Simulation summary

Task: estimate the r²SCAN result for an O atom (bonded to 1 In, 1 Ga and 1 Zn; 2.90 Å from the defect) at an O vacancy holding one H (charge -1; as H on metal; the missing O was bonded to 2 In and 1 Ga; nearest metals Ga at 1.8 Å, In at 2.2 Å, Zn at 2.7 Å, Ga at 3.0 Å and In at 3.2 Å) in amorphous InGaZnO4 of low density (4.75 g/cm³) (remark: such values missed their lab check; a learned potential made the glass; it may ionize in a larger cell; metals trap two of the electrons, and in HSE06 such forms are almost never as stable as charge +1).
Answer: quadrupole coupling C_Q of ¹⁷O 5.21 MHz and field-gradient asymmetry η 0.24

Q: What does HSE06 on r2SCAN geometries give for an O atom (bonded to 4 In; 3.10 Å from the defect) at interstitial H (charge -1; as H on metal; nearest metals Zn at 1.6 Å, In at 2.1 Å, In at 2.9 Å, In at 3.0 Å and In at 3.1 Å) in a-In–Ga–Zn–O with cation ratio In:Ga:Zn = 4:2:3 (remark: such values missed their lab check; a learned potential made the glass; usually not the lowest form at this charge)?
A: The quadrupole coupling C_Q of ¹⁷O is -3.36 MHz.

Task: estimate the r²SCAN result for an O atom (bonded to 2 Ga and 1 Zn; 2.69 Å from the defect) at an O vacancy holding one H (charge +1; as H on metal; the missing O was bonded to 1 In, 1 Ga and 1 Zn; nearest metals Zn at 1.8 Å, In at 2.2 Å, Ga at 2.7 Å, Zn at 3.3 Å and Zn at 3.7 Å) in a-In–Ga–Zn–O with cation ratio In:Ga:Zn = 1:3:2 (remark: such values missed their lab check; a learned potential made the glass).
Answer: quadrupole coupling C_Q of ¹⁷O 5.95 MHz and field-gradient asymmetry η 0.86

Q: What does r²SCAN give for an O atom (bonded to 3 In and 1 Ga; 2.72 Å from the defect) at interstitial H (charge -1; as H on metal; nearest metals In at 1.8 Å, In at 2.2 Å, Ga at 2.9 Å, In at 3.0 Å and Zn at 3.7 Å) in amorphous In-Ga-Zn oxide (In:Ga:Zn = 3:1:1) (remark: such values missed their lab check; a learned potential made the glass; usually not the lowest form at this charge; includes a lasting rearrangement of the glass)?
A: The quadrupole coupling C_Q of ¹⁷O is 1.86 MHz and the field-gradient asymmetry η is 0.33.